Calculated properties

Compound & System & Method & Remark & Result \\
\hline
α-cristobalite SiO$_{2}$(101) surface with 4.9 single silanol groups per nm² & O atom (in C6H20HfN3O3Zr; bonded to H and Hf; accepting an H bond from O) of the adsorbed product of the step Hf-O-H* + Zr(NMe2)4 → Hf-O-Zr(NMe2)3* + HNMe2 (earlier: HfCl4 binds at O-H and loses Cl as HCl, then H2O replaces the grafted group's Cl with OH, releasing HCl (three times)), coverage 0.61 per nm² & r²SCAN on r²SCAN+rVV10 geometries & the product may have lower forms & O Bader charge (ground state) -1.29 e; Q$_{Bader}$ of O (final state, incl. core-hole charge) -0.79 e; screening electrons gained by the adsorbate with the core hole (Bader count, which overstates charge transfer) 0.15 \\
alpha-Al$_{2}$O$_{3}$ & Al-site Mg adjacent to an O-site vacancy, charge +1 & r2SCAN & - & ⟨q$_{Bader}$⟩ over 3 O atoms at 2.9 Å from the defect centre -1.67 e; Bader charge of one Al atom 2.9 Å from the defect center 2.48 e; Bader charge of one O atom 3.0 Å from the defect center -1.67 e; Bader charge of one Al atom 3.1 Å from the defect center 2.51 e; Bader charge of one O atom 3.3 Å from the defect center -1.68 e; Bader charge of one O atom 3.4 Å from the defect center -1.68 e \\